Computed values

crystal, space group, functional, result
cubic Cs3BiCl6, Fm-3m, r2SCAN+rVV10, ΔEf -1.88 eV per atom
orthorhombic KLiPdAs2, Cmcm, HSE06, theoretical E_gap 0.83 eV